Q: What does DFT-PBEsol give for the band of the Si-O stretch of OH bonded to Si (mixed with the bend of OH bonded to Si; motion of the slab's own bonds; 5 modes per cell) at the reacting site before the step O-H* + Si(nPr)Cl3 → O-SiCl3* + C3H8 on OH-terminated α-cristobalite SiO2(101) with 4.9 single Si-OH groups per nm² (simulation cell of 1.6 nm²) (remark: such values missed their lab check in r2SCAN+rVV10)?
A: The intensity-weighted harmonic frequency ΣI_iω_i/ΣI_i is 905 cm⁻¹.